DFT results

| Crystal | Space group | Case | Functional | Result |
|---|---|---|---|---|
| CaHgI₂ | R3̄m | (112̄0) face, 15.4 Å film | HSEsol | computed smallest direct gap 3.950 eV |
| CrV₅ | P6₃/mmc | (101̄0) face, 4.3 Å film | PBEsol | DOS within ~0.2 eV of E_F 1.604 states/eV per atom |
| ordered Ba₀.₂Sr₀.₈O | C2/m | (010) face, 5.5 Å film | HSE06 | valence band maximum below the vacuum level 3.5 eV |
| Ti3Ru2Pt | P4/mmm | (101) surface, 8.8 Å film | HISS | WF 3.6 eV |